Simulation summary

Task: estimate the r²SCAN+rVV10 result for BaZrN₂ (001)/ZnAl₂O₄ (100).
Answer: shortest distance across the interface 1.87 Å and interface dipole -3.65 eV

Task: estimate the r²SCAN+rVV10 result for Pmmn Cu3Al(021) on P-3m1 CaZn2As2(0001), fit 2 (remark: this method failed a lab check: work of separation).
Answer: separation work 1.36 J/m²